DFT results

When PdTeSe (P21/c) (-0.8% uniaxial strain along [001]) is calculated with PBE, the V/N is 23.2 Å³ per atom.